DFT results

formula	space group	system	theory	remark	result
NbSe5	-	Te substituting for Se (next to 1 Nb and 2 Se) in a sheet, 1 in 30	PBEsol	doubtful	WF 4.33 eV
Mo6Ta5W	Immm, No. 71	neutral W-on-Ta antisite (W_Ta) (site 3 of 3), 24-site supercell	HSE06	-	electronic DOS in a window of about ±0.4 eV centered on the Fermi energy 0.472 states/eV per atom
PtTi4Zn (110) surface	P4/mmm, No. 123	film 8.8 angstroms in thickness	r2SCAN+SOC	-	WF 4.23 eV
Al5Co3Ni4Ti2	P4mm, No. 99	Ir substituting for Co (Ir_Co) (site 2 of 3), 8.33% Ir doping	TASK	-	electronic DOS in a window of about ±0.4 eV centered on the Fermi energy 0.588 states/eV per atom
CuGaSe3Zn	Cm, No. 8	In substituting for Zn (In_Zn), 1 in every 6 substituted	HSE06	doubtful: it includes the strain energy of another functional's geometry	substitution energy 1.61 eV
Nb9Se2Te4	C2/m, No. 12	-	rev-vdW-DF2	-	Nb3Te2–Nb3Se2 mixing energy (I4/mmm endmembers as reference) 4.114 meV per atom
HfN3NbTa	P3m1, No. 156	neutral vacant Nb site (Va_Nb) (site 2 of 2), 48-atom simulation cell, with respect to the elemental phases	HSE06	doubtful: it includes the strain energy of another functional's geometry	formation enthalpy 3.84 eV
Ag7Sn	Fm-3m, No. 225	Pb substituting for Sn (Pb_Sn), 1 in every 4 substituted	HSE06	-	substitution energy 0.41 eV
Co2ScTi (110) surface	P4/mmm, No. 123	film 4.2 angstroms in thickness	PBEsol+SOC	-	electronic DOS in a window of about ±0.2 eV centered on the Fermi energy 1.068 states/eV per atom; largest single-site spin moment (m_max) 0.002 Bohr magnetons
Bi2FeZr6	P31m, No. 157	neutral vacant Zr site (Va_Zr) (14-fold site), 27-atom simulation cell, with respect to the elemental phases	r2SCAN+SOC	doubtful: it includes the strain energy of another functional's geometry	formation enthalpy 2.82 eV
Ge3Ni2Sc (101) surface	I4/mmm, No. 139	film 7.7 angstroms in thickness	PBEsol	-	WF 4.69 eV
Al7Ba2Zn	P-4m2, No. 115	Y substituting for Ba (Y_Ba), 1 in every 8 substituted	LDA	-	electronic DOS in a window of about ±0.4 eV centered on the Fermi energy 0.300 states/eV per atom
C5Si3Ti2	Imm2, No. 44	N substituting for C (N_C) (next to 4 Si), 1 in every 25 substituted	LDA	doubtful: it includes the strain energy of another functional's geometry	substitution energy -2.28 eV
ordered Hf0.75Zr0.25Co	R-3m, No. 166	neutral vacant Hf site (Va_Hf) (site 2 of 2), 32-atom simulation cell, with respect to the elemental phases	MACE-MPA-0 (machine-learned potential)	-	formation enthalpy 2.04 eV
BiCaCu (10-10) surface	P63mc, No. 186	film 8.0 angstroms in thickness	HSE06	doubtful	computed electronic band gap 0.41 eV
AgSe3SrY	P21/m, No. 11	neutral vacant Sr site (Va_Sr), 24-site supercell	r2SCAN+rVV10	-	computed largest eigenvalue gap in the neighborhood of the Fermi level 1.372 eV; computed energy gap between occupied and unoccupied states 0.000 eV
Co2PtTe6 (11-20) surface	P-31m, No. 162	film 13.4 angstroms in thickness	PBEsol	-	electronic DOS in a window of about ±0.2 eV centered on the Fermi energy 0.607 states/eV per atom
A15 Nb3Si	-	Mo substituting for Si (Mo_Si), 1 in every 8 substituted	r2SCAN	-	substitution energy 0.99 eV
I8NbO2Rb2V	P-1, No. 2	-	r2SCAN+D3(BJ)	-	net spin moment 0.05 μB/atom
CaGaGeRh2	I4mm, No. 107	neutral vacant Ca site (Va_Ca), 25-atom simulation cell, with respect to the elemental phases	PBEsol	-	formation enthalpy 3.62 eV
CoMoRuTi3	P4mm, No. 99	Fe substituting for Mo (Fe_Mo), 1 in every 4 substituted	HSE06	-	electronic DOS in a window of about ±0.4 eV centered on the Fermi energy 0.418 states/eV per atom
ZnBi2F12	-	sheet	HISS	-	electron affinity χ 7.18 eV
CoCuIn2	P6/mmm, No. 191	Sn substituting for In (Sn_In) (next to 3 Co, 3 Cu and 3 In), 1 in every 18 substituted	r2SCAN	-	lattice constant a 5.250 Å; c lattice constant 9.029 Å; doped-site bond distance d_avg, averaged over the 9 nearest neighbours 2.827 Å; ΔV_atom/V_atom 0.093 %
Fe2MnNi2Pd	-	(110) slab, approximately 7 Å thick, indexed in the unit cell of the ordered structure	LDA	-	WF 4.58 eV